Computed values

formula & space group & system & method & calculated smallest direct gap [eV] \\
\hline
NaMgAs & P4/nmm & (001) surface, 21.6 Å film & HSE03 & 1.490 \\
BiSb3Se3Te3 & Pm & sheet, 1 layer & HSE06@PBE & 1.361 \\